Computed values

Compound & Space group & Method & Maximum PM-phase persistent d-shell moment [μ_B] & Largest equal-time local magnetic moment of any d shell [μ_B] \\
\hline
Cd1 Cl6 Cr1 Tl1 & P312, #149 & PBEsol+DMFT & 3.064 & 3.222 \\